DFT results

Compound & Space group & Case & Method & Remark & Substitution energy [eV] \\
\hline
6H-ZnSe & P63mc & Al substituting for Zn (site 1 of 3), 1 in 18 & PBEsol & doubtful & 0.98 \\
B2 TiRu & Pm-3m & Zr substituting for Ti, 1 in 16 & PET-MAD-S 1.6 (machine-learned potential) & - & 0.54 \\
InGaAl2N4 & R3m & Sc substituting for In, 1 in 4 & PET-OMAD-S (machine-learned potential) & - & -3.77 \\
BeCd5S3Se3 & P3m1 & point defect Cl_S (site 1 of 3), 1-in-12 replacement & r2SCAN+D3(BJ) & doubtful: it includes the strain energy of another functional's geometry & 0.87 \\
OZn & F-43m & point defect Au_Zn, 1-in-16 replacement & LDA & doubtful: it includes the strain energy of another functional's geometry & 4.94 \\
CNTa4 & P-3m1 & point defect Nb_Ta (next to 3 C), 1-in-16 replacement & PBEsol & - & 0.10 \\
CGeSi2 & Pmn21 & point defect Al_Si (4-fold site), 1-in-16 replacement & MACE-MPA-0 (machine-learned potential) & - & -0.57 \\
MoSe4Sn & P-6m2 & point defect As_Se (next to 3 Mo), 1-in-16 replacement & LDA & - & 0.90 \\
Hf3ZrTi2N6 & P-1 & Nb substituting for Ti, 1 in 4 & r2SCAN & - & 1.35 \\
Ge3N8Si3 & R-3m & point defect Sb_Si, 1-in-6 replacement & PET-OMAD-S (machine-learned potential) & - & 5.25 \\
NbReSi & P31m & point defect Al_Si (6-fold site), 1-in-9 replacement & PBEsol & doubtful: it includes the strain energy of another functional's geometry & 0.94 \\
CN2Ta3 & R32 & point defect Bi_Ta, 1-in-12 replacement & PET-MAD-S 1.6 (machine-learned potential) & - & 6.50 \\
alpha-cristobalite GeO2 & - & point defect B_Ge, 1-in-8 replacement & PBE & - & 0.36 \\
CaO3Zr & P3m1 & point defect Sc_Zr, (0001) biaxial strain ε∥ = +2% (ordered-cell indexing), 1 of 6 sublattice sites & LDA & - & 2.48 \\
CdMgTe2 & P-4m2 & point defect Bi_Te, 1-in-16 replacement & rSCAN & doubtful: it includes the strain energy of another functional's geometry & 2.62 \\
ScNi2 & Fd-3m & Al substituting for Ni, 1 in 16 & MACE-MPA-0 (machine-learned potential) & - & -0.33 \\